[r2SCAN] monoclinic Ga2O3, pair made of a Si atom occupying a Ga lattice site and a Zn atom occupying a Ga lattice site, global-minimum configuration found for each charge state (remark: not checked against measurements): relaxation volume (charge +1, Fermi level at the valence band top) = -1.6 Å³, relaxation volume (charge +1, Fermi level at the conduction band bottom) = 5.6 Å³
[RPBE on rescaled r2SCAN geometries] TiSi2 (Fddd), free-standing 1.24 nm thick (111) film, with a the shortest axis and c the longest, 20 atomic layers, both faces Si-terminated and cut 0.28 Å above the next Si layer, with 4.4 H atoms/nm² adsorbed in an ordered layer on the top face, 300 K, current along [1-10] (remark: not checked against measurements): ballistic conductance per width (Fermi level shifted by -0.2 eV) = 6.58 G₀/nm, ballistic conductance per width (Fermi level shifted by -0.1 eV) = 6.05 G₀/nm, ballistic conductance per width (Fermi level shifted by +0.1 eV) = 5.02 G₀/nm, ballistic conductance per width (Fermi level shifted by +0.2 eV) = 4.58 G₀/nm
[r2SCAN] RhSi (Pnma, orthorhombic), Sc atom occupying a Si lattice site: Bader charge of Sc = 1.55 e, magnetic moment of Sc = 0 μB, relaxation volume = 8.2 Å³, shortest Sc-Rh distance = 2.54 Å, shortest Sc-Si distance = 2.79 Å
[PBEsol on r2SCAN+rVV10 geometries] freestanding (0001)-oriented film of wurtzite GaN (P63mc, 7 cation layers thick), 2×2 cell, 3 OH⁻ on the positive face and 3 H⁺ on the negative face, 1 In substituting Ga per 35 Å² cell, dopants in the middle layers (remark: not checked against measurements; sensitive to the arrangement of H; its sign can depend on which middle layer the dopants took): change on doping in the vacuum-level step (polarization's positive face minus polarization's negative face) = -0.10 eV
[HSE06 on r2SCAN geometries] amorphous phase of In-Ga-Zn-O with 1:4:1 cation stoichiometry, Ga atom (bonded to 4 O; to 5 O without the defect; 2.19 Å from the defect) at an O vacancy (charge 0; the missing O was bonded to 2 Ga and 1 Zn; nearest metals Ga at 1.6 Å, Zn at 1.7 Å, Ga at 2.2 Å, Ga at 2.6 Å and In at 3.3 Å) (remark: such values missed their lab check; a learned potential made the glass): quadrupole coupling C_Q of ⁷¹Ga = 21.9 MHz
[CCSD(T) with measured sublimation enthalpies] reaction Ru(C6H6)(chd)(g) + 8 O3(g) → Ru(s) + 12 CO2(g) + 7 H2(g), chd: 1,3-cyclohexadiene: reaction enthalpy at 298 K = -63.62 eV
[rev-vdW-DF2] bilayer of MoSiGeN4 (N-Ge-N-Mo-N-Si-N from the bottom) on WSi2N4 sliding from AbBcBbA BcCaCcB to AbBcBbA CaAbAaC stacking, stacking notation starts at the bottom, capitals mark anions, common in-plane lattice imposed on the layers (remark: not checked against measurements; this method probably binds layers somewhat too strongly): interlayer binding energy (in AbBcBbA BcCaCcB stacking) = 22.44 meV/Å², sliding barrier (out of AbBcBbA BcCaCcB stacking) = 14.28 meV per unit cell, sliding barrier per area (out of AbBcBbA BcCaCcB stacking) = 1.920 meV/Å², sliding barrier (out of AbBcBbA CaAbAaC stacking) = 9.47 meV per unit cell
[r2SCAN] amorphous InGaZnO4 (cooled at 3 K/ps), Zn atom (bonded to 4 O; 2.49 Å from the defect) at interstitial H (charge +1; as a hydroxyl; nearest metals Ga at 2.4 Å, Zn at 2.5 Å, In at 2.6 Å, In at 3.1 Å and Zn at 3.1 Å) (remark: such values missed their lab check; a learned potential made the glass): quadrupole coupling C_Q of ⁶⁷Zn = -32.3 MHz, field-gradient asymmetry η = 0.12
[RPBE//rev-vdW-DF2] MoI4/Si-terminated Mo3Si(110) with an H precoverage of 14.8 nm⁻², surface cell area 1.35 nm² (remark: the same calculation in rev-vdW-DF2 missed its lab check on clean surfaces; the layer rearranges into a higher form than its reference, and a lower one may exist; an adsorbed state may be short-lived; it may split as it lands): change in adsorption energy from the clean surface (positive if weaker) = 0.95 eV
[r2SCAN ΔSCF on r2SCAN+rVV10 geometries] bare Mo(110) surface, Cl atom (bonded to 3 Mo of the surface; one of 4 alike) of reacted WCl6 (split into Cl2W (on Mo) and 4 × Cl (on Mo)), adsorbed at an areal density of 0.89/nm² (remark: its lab check passed, but had no case like this; other products may be lower): core-level Cl 2p3/2 binding energy (from the Fermi level, calibrated to one measured line) = 199.35 eV
[r2SCAN+rVV10] α-cristobalite SiO2(101) with 4.9 single silanols per nm², gain peak (mostly the O-H stretch of OH bonded to Hf; the higher in wavenumber of 2 such) in the infrared difference spectrum (after less before, reacting groups only, field normal to the surface, 20 cm-1 line width) of the step O-HfCl2(OH)* + H2O → O-HfCl(OH)2* + HCl (earlier: HfCl4 binds at O-H and loses Cl as HCl, then H2O replaces the grafted group's Cl with OH, releasing HCl), 1.6 nm² cell (remark: not checked against measurements; the product may have lower forms): infrared intensity gained (per cell, as that of one line of the same height) = 97 km/mol
[r2SCAN] α-quartz GeO2 (P3_121, trigonal), pair made of a Si atom occupying a Ge lattice site and a Si atom occupying a Ge lattice site, charge 0, C1 symmetry, local vibrational mode: the highest of 16 (remark: its lab check passed, but had no case like this): harmonic wavenumber = 1090 cm-1, harmonic wavenumber (³⁰Si in place of ²⁸Si at both of the defect's Si) = 1084 cm-1, harmonic wavenumber (¹⁸O in place of ¹⁶O at an O 1.62 Å from the defect's Si) = 1047 cm-1
[DD-PBE0 on HSE06 geometries] monoclinic ZrO2 (P2_1/c, monoclinic), pair made of an Al atom occupying a Zr lattice site and a C atom occupying an O lattice site, charge 0, spin 1/2, on the O site with 3 Zr at a mean 2.09 Å, about C1 symmetry, nucleus: Zr with 7 O at 2.06 to 2.29 Å and 1 C at 2.78 Å, 2.78 Å from the atom with the most spin (remark: this charge is never the stable one): quadrupole coupling eQVzz/h of ⁹¹Zr = -27.3 MHz, net spin on the atom (in its Voronoi cell) = 0.044 electrons
[r2SCAN] ordered In0.5Al0.5P (P-4m2, tetragonal), Sb atom occupying an In lattice site: distance from the Sb atom to its nearest neighbour, P (charge +2) = 2.52 Å, displacement of the Sb atom from the lattice site (charge +2) = 0.00 Å, distance from the Sb atom to its nearest neighbour, P (charge +1) = 2.61 Å, displacement of the Sb atom from the lattice site (charge +1) = 0.01 Å, distance from the Sb atom to its nearest neighbour, P (charge 0) = 2.68 Å, displacement of the Sb atom from the lattice site (charge 0) = 0.04 Å
[G0W0@ωB97X-D3(BJ)//ωB97X-D3(BJ)] gaseous H2O, name: water: binding energy of occupied level 1 (counted from the highest, with levels of like energy grouped) = 12.6 eV, binding energy of occupied level 2 (counted from the highest, with levels of like energy grouped) = 14.8 eV, binding energy of occupied level 3 (counted from the highest, with levels of like energy grouped) = 19.0 eV
[r2SCAN+rVV10] bare TiN(100), Cl atom (in Cl4W; bonded to W, and to Ti of the surface; one of 4 alike) of the adsorbed product of the step WCl5 → WCl4* + Cl*, coverage 0.86 per nm² (remark: may be in another magnetic state; the product may have lower forms): bond length Cl-W = 2.42 Å, bond length Cl-Ti (to the surface) = 2.48 Å, height above the adsorbate-free surface's top heavy atom = 2.5 Å